Within HSE06, a S–vacancy defect pair (S_N–Va_B) in BN in #216 (charge +1, spin 1/2, about Cs symmetry, nucleus: B with 4 N at 1.53 to 1.56 Å, 1.53 Å from the atom with the most spin, mean of 2 alike) (remark: may be spin-contaminated; in a test radical the isotropic part was over 25% off the all-electron value) is found to have a principal ¹¹B hyperfine value (smallest in size) of -13.4 MHz, a principal ¹¹B hyperfine value (middle in size) of -19.1 MHz, a principal ¹¹B hyperfine value (largest in size) of -21.0 MHz and a core-polarization part of the isotropic ¹¹B hyperfine coupling of 1.88 MHz.